Computed values

Compound; Symmetry; Case; Theory; Remark; Electron affinity [eV]
InGaP2; R-3m; (11-20) surface, 4.0 Å film; hybrid DFT (HSE06); -; 4.03
ordered Sn₀.₅Ge₀.₅(0001) slab; #194; 21.2-Å-thick slab passivated with hydrogen; r2SCAN+D3(BJ); -; 4.37
Li2HgSiSe4; I-42m; (100) surface, 5.7 Å film; DFT (r2SCAN); -; 3.98
CaZrO₃; -; film, in (010) orientation,, ca. 10 Å thick, in the ordered crystal's own setting, outermost Ca sites occupied by Sr; hybrid DFT (HSE06); -; 1.00
Cd₂Zn₃S₄Se(100) slab; #44; thickness t = 7.9 Å; DFT (LDA); -; 4.22
Ba2UCuO6; I4/m; (100) surface, 11.4 Å film; DFT (PBEsol); -; 4.12
W2SeTe3; P21/m; sheet, 1 layer; TASK; doubtful; 3.50
ordered Mg₀.₅Hg₀.₅S(100) slab; #33; thickness t = 14.2 Å; optB86b-vdW; -; 4.56
GaAl₃N₂P₂(010) slab; #8; thickness t = 5.2 Å; DFT (r2SCAN); -; 3.72
Ga₂Al₃As₃Sb₂(100) slab; #119; thickness t = 8.3 Å; DFT (PBEsol); -; 4.21
ordered Cd₀.₂₅Zn₀.₇₅O(100) slab; #121; thickness t = 11.7 Å; hybrid DFT (HSE06); -; 5.79
InAsO₄(100) slab; #141; thickness t = 10.3 Å; HSEsol; -; 5.53